Computed values

DD-PBE0 on r2SCAN+rVV10 geometries gives a perovskite superlattice with SrTiO3 and LaScO3 layered parallel to the (111) plane (layer thicknesses of 3 and 1 cation planes, stress-free P1 structure) (remark: not checked against measurements; its symmetry isn't settled) a calculated energy gap of 4.17 eV.
PBE0-D3(BJ) predicts that the gas-phase reaction Hf(SiH3)(OMe)3 → Hf(OMe)3 + SiH3 has a Hf-Si bond distance to the departing ligand in the reactant complex of 2.744 Å, a total Wiberg-Mayer bond index to the leaving ligand of 0.84, a relaxed force constant (1/compliance constant) of the scissile bond of 109 N/m, a QTAIM charge of the leaving ligand in the reactant of -0.49 e and a D_e (frozen fragment geometries) of 295 kJ mol⁻¹.
rev-vdW-DF2 gives the CH2CCH adsorbate on Ru(0001) (remark: this method missed its lab check) a formation energy referenced to gas-phase CH4 and H2 of 2.25 eV.
transition-state theory on r2SCAN+rVV10 gives the reaction O-H* + Ru(dmpd)2 → O-Ru(dmpd)* + Hdmpd (Ru(dmpd)2 = bis(2,4-dimethylpentadienyl)ruthenium) at a full inhibitor layer of bis(dimethylamino)dimethylsilane (bound by SiMe2(NMe2)2 + H* → SiC4H12N* + C2H7N; 0.7 per nm²) on methylated amorphous SiO2 with 2.8 × 10¹⁴ Si-CH3/cm² and 1.4 × 10¹⁴ OH/cm² (SiOCH model) (10 Pa gas pressure, 1.45 nm² cell) (remark: not checked against measurements; a higher saddle may lie on the way; from a constrained structure, not a true saddle; one patch of a glass that a learned potential made; the slab may have a lower form; the true top may be higher; with estimated vibrations) an Arrhenius parameter E_a for the rate constant from the adsorbed state at 250 °C of 2.84 eV, a log10 of the first-order pre-exponential factor for reaction of the adsorbed species in s⁻¹ at 250 °C of 14.4, a decadic logarithm of the rate coefficient in s⁻¹ for reaction out of the adsorbed state at 250 °C of -13.0, a lg(k_rev/s⁻¹), T = 250 °C of 10.2 and a log10 of the reaction probability per surface collision at 250 °C of -26.0.
r2SCAN with a full core hole gives the mean spectrum of 8 random O atoms in a-In–Ga–Zn–O with cation ratio In:Ga:Zn = 1:3:6 (quenched, defect-free, sample ID 1, 1 eV broadening applied, energy calibrant: measured ZnO peak) (remark: not checked against measurements; a learned potential made the glass) a σ_peak (O K-edge absorption, 1st of 2 peaks) of 0.92 Mb and a cross section at the 2nd of 2 maxima in the O K-edge NEXAFS of 0.88 Mb.
r2SCAN predicts that S at the Σ5 (001) twist grain boundary in fcc Ir (one solute atom per 0.74 nm²) (remark: only its sign was checked against measurements) has a Rice-Wang ΔW_sep per solute, most favorable free-surface site on either side of the fracture (< 0 embrittling) of -3.79 eV and a change in work of separation per unit area (solute at its most stable site on either fracture surface) of -0.82 J m-2.
r2SCAN on PBEsol geometries gives Cu-site Ar impurity at the edge dislocation (b = 1/2⟨110⟩) in Cu (copper) (Fm-3m) (slip vector 1/2⟨110⟩ on (111), line sense along ⟨112⟩, one defect per 8.7 Å of dislocation length) (remark: this method missed its lab check) a segregation energy to the dislocation, sign chosen so that positive means attraction of 0.87 eV.
optB88-vdW//rev-vdW-DF2 gives the reaction Cu(dmap)2* → Cu(CH3N(CH3)CH2C(CH3)O)(dmap)* + H* on Al-terminated θ-CuAl2(001) precovered with 21.9 Cu per nm² (1.83 nm² cell, dmap: 1-dimethylamino-2-propoxide) (remark: the same calculation in rev-vdW-DF2 missed its lab check on clean surfaces' barriers; the layer has a lower arrangement that the search missed; the barrier may be far too high, as the path may not begin at the reactant's lowest pose; the surface itself rearranges; the layer rearranges into a lower form than its reference; the layer is metastable) an energy of the activated complex relative to the reactant in the gas phase of -2.97 eV.
ωB97X-D3(BJ) gives an intermediate minimum on the potential energy surface for the gas-phase ligand exchange AlCl3 + AlI3 → AlCl2I + AlClI2 (singlet state, after bond formation but before bond cleavage) a molar entropy at 298 K and 1 bar referenced to the isolated reactants of -158.8 J/(mol K) and an overall charge on the first reactant's atoms by Hirshfeld (stockholder) partitioning of -0.07 e.
rev-vdW-DF2 predicts that AlH2Cp adsorbed on Al/Ir-terminated IrAl(110) (remark: this method missed its lab check; a bond is so stretched that an adsorbate may be little more than its pieces) has a formation energy (against AlH2Cp(g)) of -4.06 eV and a formation energy relative to Al(s), CH4(g) and H2(g) of 2.53 eV.
r2SCAN+rVV10 gives H2Se adsorbed on Si(100)-(2×1), with one H on each dimer atom (coverage 0.85 per nm², intact) a deformation energy of the substrate of 0.00 eV, an E(adsorbate in adsorbed geometry) − E(relaxed free adsorbate) of 0.00 eV, an interaction energy between the deformed adsorbate and the deformed surface of -0.17 eV, an E_ads,nl (nonlocal dispersion part of the adsorption energy) of -0.13 eV, an adsorption ΔZPE of 0.02 eV and a harmonic wavenumber of the highest-frequency adsorbate mode of 2421 cm-1.
harmonic transition-state theory on optB88-vdW//rev-vdW-DF2 gives the elementary step Ta(NH)I* → Ta(HI)N* on the N termination of ε-TaN(10-11) (remark: the same calculation in rev-vdW-DF2 missed its lab check on barriers; only an estimate, as no saddle converged) a log10(k_f/s⁻¹) at 200 °C of -13.2, a log10(k_f/s⁻¹) at 300 °C of -8.5, a log10(k_f/s⁻¹) at 400 °C of -5.2 and a decadic logarithm of the backward rate coefficient in s⁻¹ at 300 °C of 8.1.
transition-state theory on optB88-vdW//r2SCAN+rVV10 (no better than guessing on published processes) gives the initial uptake of RuO4 after the inhibitor butanethiol (100 Pa; a layer with a one-molecule gap in each cell wherever it stays) on bare (100)-oriented TiN relative to amorphous Si3N4 with surface group densities of 4.3 nm⁻² for NH2 and 4.3 nm⁻² for NH (precursor supplied at 10 Pa) (remark: r2SCAN+rVV10 missed its lab check on sticking probabilities; first steps on ideal surfaces, not a film's selectivity; one patch of a glass that a learned potential made; the limits are for a further step that takes 1 s or no time; the slab has a lower form; this approach missed its lab check on selectivity; uptake on TiN(100) is rough) a lower-bound log₁₀ uptake-rate ratio, TiN(100)/Si3N4, at 350 °C of 5.0 and an upper bound on log10(r_TiN(100)/r_Si3N4) at 350 °C of 6.8.
PBEsol ΔSCF on HSE06 geometries predicts that a Si atom (bonded to 1 H at 1.49 Å, 1 O at 1.64 Å and 2 Si at 2.33 Å; 0.5 Å into the Si from the Si/SiO2 interface at the channel's lower face) in a stack of HfO2/SiO2 on Si(001) (model 2) (remark: atoms' shifts narrowly missed their lab check; one small model of the interface; the frozen core made Si's shifts 12% too large in test molecules) has a ΔBE(Si 2p) vs. the mean in the Si interior of 0.85 eV, an initial-state contribution to the Si 2p core-level shift relative to the mean line inside the Si of 0.25 eV and a final-state (relaxation) component of the Si 2p chemical shift referenced to the mean peak position inside the silicon of 0.60 eV.
LDA predicts that wurtzite Zn0.67Mg0.33O with Y on 4.17% of the cation sites and compensating vacancies on 2.08% of the cation sites (stress-free, one quasi-random Zn29Mg16Y2O48 cell, single domain) (remark: the same calculation in r2SCAN+rVV10 missed its lab check) has a d33 of 20.3 pm/V, a d31 of -8.5 pm/V, a d15 of -10.0 pm/V and a d33,f of a substrate-clamped film along the c axis of 9.83 pm/V.
r2SCAN predicts that an O atom (bonded to 1 In, 1 Ga and 2 Zn; 2.94 Å from the defect) at an O vacancy holding two H (charge +2; as one H on metal and a hydroxyl; the missing O was bonded to 3 In; nearest metals In at 2.0 Å, In at 2.2 Å, In at 2.2 Å, Ga at 3.0 Å and Zn at 3.1 Å) in a-In–Ga–Zn–O with cation ratio In:Ga:Zn = 4:2:3 (remark: such values missed their lab check; a learned potential made the glass) has a ¹⁷O quadrupole coupling C_Q (eQV_zz/h) of 3.15 MHz and an asymmetry parameter η of the electric field gradient tensor of 0.39.
r2SCAN+rVV10 predicts that a shorted PbTiO3-based FeCAP (P4mm phase, (001) orientation) with Pt(001) electrodes (21 cation planes thick, ending in TiO2, fcc Pt strained to fit the film, abrupt single-domain model, planes counted from the interface that the polarization points away from) (remark: not checked against measurements) has a polar cation–anion off-centring along the film normal in cation layer 13 of 0.32 Å, a polar cation–anion off-centring along the film normal in cation layer 14 of 0.44 Å, a polar cation–anion off-centring along the film normal in cation layer 15 of 0.33 Å, a polar cation–anion off-centring along the film normal in cation layer 16 of 0.44 Å, a polar cation–anion off-centring along the film normal in cation layer 17 of 0.33 Å and a polar cation–anion off-centring along the film normal in cation layer 18 of 0.44 Å.
PW6B95-D3(BJ)//ωB97X-D3(BJ) gives SiH(CH3)3 + Si2H6 → CH3Si(CH3)2SiH3 + SiH4 (silylation, gas phase) (remark: not checked against measurements) an enthalpy barrier at 298 K with respect to the free reactants on the singlet potential energy surface of 248.3 kJ mol⁻¹.
LAK on r2SCAN geometries predicts that an O atom (bonded to 1 In and 3 Zn; 2.78 Å from the defect) at interstitial H (charge -1; as a hydroxyl; nearest metals Zn at 2.4 Å, Zn at 2.5 Å, In at 2.5 Å, In at 2.6 Å and In at 2.7 Å) in amorphous In-Zn oxide (In:Zn = 1:1) (remark: such values missed their lab check; a learned potential made the glass; it may ionize in a larger cell; metals trap two of the electrons, and in HSE06 such forms are almost never as stable as charge +1; includes a lasting rearrangement of the glass; the sign means little, as η is near 1) has a ¹⁷O quadrupole coupling C_Q (eQV_zz/h) of 2.84 MHz.
r2SCAN-D4/SMD//B3LYP-D4 gives the aqueous cleavage of the Ti-N bond of Ti(OOH)(OH)2-NHTi(OH)3 (a cluster model of titanium nitride in peroxide) by HF (3 further explicit waters, etchant at 1 mol/L, a path on which the metal first binds the new group) (remark: this method missed its lab check; includes the metal's uptake of water; the metal may hold too few waters; forms with a further bridge, which can be much lower, were left out) a G(reactant complex) − G(separated reactants) at 25 °C of 3.0 kJ mol⁻¹, a ΔG‡(TS1) vs. separated reactants (Ti–F formation + H transfer, 25 °C) of 10.9 kJ mol⁻¹, an intermediate free energy referenced to the free reactants (bond not yet broken, entering group other than water bonded to the metal, 25 °C) of -42.5 kJ mol⁻¹, a Gibbs free energy of TS2 (Ti–N bond cleavage) relative to the separated reactants at 25 °C of -9.4 kJ mol⁻¹ and a G(product complex) − G(separated reactants) at 25 °C of -79.7 kJ mol⁻¹.
PBEsol + defect scattering theory gives an aluminum self-interstitial in Al5W (P6_322) (remark: not checked against measurements; only the initial slope, as a whole at.% may add far less; may not be converged with the cell's size; a host atom left its site as it relaxed; may depend on the cell's size; another form has nearly the same energy) a direction-averaged residual resistivity per atomic percent in the dilute limit of 14.1 μΩ cm per at.%.
HSE06+rVV10 on r2SCAN+rVV10 geometries gives single Al atom on freestanding 1H-MoSe2 monolayer with two adjacent Se column vacancies (four Se atoms missing) (remark: not checked against measurements; a trap on the path costs more to leave; leaving the opening costs more) a penetration barrier through the sheet from the landing site of 0.00 eV.
HSE06 predicts that an O atom (bonded to 2 Si at 1.62 Å with an angle of 166°; 2.3 Å from the defect's centre; 1.8 Å into the amorphous SiO2 from the interface at the C face (000-1) of 4H-SiC) at interstitial H (charge 0; spin moment 1 μB; 0.3 Å into the amorphous SiO2 from the interface at the C face (000-1) of 4H-SiC) in a stack of SiO2 on the basal planes of 4H-SiC (remark: one small model of the interface) has an IAO atomic charge of oxygen in the electronic ground state of -0.91 e.
rev-vdW-DF2//r2SCAN+rVV10 predicts that the reaction [C2H3O2]* + Ru(chd)(CO)3 → [C2H3O2]Ru(chd)(CO)2* + CO (Ru(chd)(CO)3 = tricarbonyl(1,3-cyclohexadiene)ruthenium) at a full inhibitor layer of acetic acid (bound by AcOH → C2H3O2* + ½ H2; 5.6 per nm²) on bare TiN(100) slab (1.78 nm² periodic slab model) (remark: not checked against measurements; from a constrained structure, not a true saddle) has an apparent activation energy relative to the separated reactants of 3.98 eV.
HSE06 on r2SCAN geometries predicts that an In atom (bonded to 6 O; 3.90 Å from the defect) at interstitial H (charge -1; as H on metal; nearest metals In at 1.8 Å, In at 2.1 Å, Ga at 2.9 Å, In at 3.0 Å and Ga at 3.4 Å) in a-In–Ga–Zn–O with cation ratio In:Ga:Zn = 2:3:1 (remark: such values missed their lab check, which had only other elements; a learned potential made the glass; usually not the lowest form at this charge; the sign means little, as η is near 1) has a QCC C_Q for In-115 of -246 MHz.
HSE06 predicts that the magnesium-boron pair (Mg_Al–B_Al) in w-aluminium nitride (most favourable atomic arrangement for each defect charge) (remark: not checked against measurements) has a P_min (q = +1, E_F at VBM), lowest principal value of the elastic dipole tensor P_ij (P > 0 for expansion) of -3.4 eV, a P_2 (principal elastic dipole components ordered P_1 ≤ P_2 ≤ P_3, positive = expansive), q = +1, E_F = E_VBM of 2.3 eV and a largest eigenvalue of the defect force-dipole tensor at charge +1, with the Fermi level at the valence band edge (positive when the defect expands the lattice) of 6.9 eV.
HSE06 on r2SCAN geometries gives an O atom (bonded to 1 In, 1 Ga and 2 Zn; 3.89 Å from the defect) at interstitial H (charge -1; as H on metal; nearest metals Ga at 1.6 Å, Ga at 3.3 Å, Zn at 3.5 Å, Zn at 3.5 Å and Ga at 3.6 Å) in InGaZnO4 in a low-density amorphous state at 4.75 g/cm³ (remark: such values missed their lab check; a learned potential made the glass; usually not the lowest form at this charge; includes a lasting rearrangement of the glass) a ¹⁷O quadrupole coupling C_Q (eQV_zz/h) of -2.37 MHz.
LDA predicts that the antipolar Pbca phase of HfO2 with Ca substituted on 3.12% of the cation sites and 1.56% of the O sites vacant for charge compensation (-2% biaxial strain relative to the polar phase's (111) plane, lowest-energy orientation for this phase, one Hf31CaO63 SQS cell) (remark: not checked against measurements) has a calculated energy gap (counting any defect levels) of 3.81 eV.
transition-state theory on r2SCAN+rVV10 gives the reaction N-H* + SiH2I2 → N-SiH2I* + HI on non-crystalline Si3N4 with 4.3 surface NH2 and 4.3 surface NH per square nanometer (10 Pa gas pressure, 1.16 nm² cell) (remark: this method missed its lab check on sticking probabilities; its edge-sharing tetrahedra may be unusually reactive; one patch of a glass that a learned potential made; the adsorbed by-product has given its proton to another atom; the adsorbed molecule has a nearly broken bond; the slab has a lower form) a log10 of the net rate per site in s⁻¹ at 150 °C, for this reaction in the absence of competing ones of 3.6, a log10 of the net rate per site in s⁻¹ at 250 °C, for this reaction in the absence of competing ones of 2.6, a log10 of the net rate per site in s⁻¹ at 350 °C, for this reaction in the absence of competing ones of 1.8 and a log10 of the net rate per site in s⁻¹ at 450 °C, for this reaction in the absence of competing ones of 1.3.
PBE0-D3(BJ) gives gaseous CH3N(CH3)CH2CH2NCH2 a dipole moment μ of 1.56 D, an E_HOMO of -6.25 eV, a calculated HOMO-LUMO gap of 5.88 eV, an E_ZPE of 448.5 kJ mol⁻¹ and a S_m° (T = 298 K) of 377 J/(mol K).
rev-vdW-DF2 with HSE06 band edges predicts that a magnesium atom occupying an aluminum lattice site in YAl3N4 (Cm) (ordered alloy, Wyckoff position 2a, coordinated by 4 N at an average distance of 1.95 Å, chemical potentials referenced to the elemental phases) (remark: not checked against measurements) has an E_form (E_F at midgap) of 1.43 eV and a defect charge state q (E_F at midgap) of -1 e.
HSE06 on r2SCAN geometries predicts that a Ga atom (bonded to 4 O; 3.06 Å from the defect) at interstitial H (charge -1; as H on metal; nearest metals Ga at 1.5 Å, Zn at 2.6 Å, Ga at 3.0 Å, Ga at 3.0 Å and Ga at 3.1 Å) in a-In–Ga–Zn–O with cation ratio In:Ga:Zn = 1:3:2 (remark: such values missed their lab check; a learned potential made the glass; usually not the lowest form at this charge) has a ⁷¹Ga QCC (C_Q) of 18.9 MHz.